compound	space group	theory	bulk modulus [GPa]
VNbCu6Te8	P-4m2, no. 115	MACE-MPA-0 (machine-learned potential)	29